First-principles data

A vanadium atom occupying a Ga lattice site in beta-gallium oxide in C2/m (charge +1, spin 1/2, on the Ga site with 6 O at a mean 2.00 Å, about Cs symmetry, nucleus: V with 6 O at 1.87 to 2.07 Å, part of the defect and with the most spin) was studied in r2SCAN on HSE06 geometries (remark: not checked against measurements), where its ⁵¹V nuclear quadrupole coupling constant (NQCC) equals -6.58 MHz.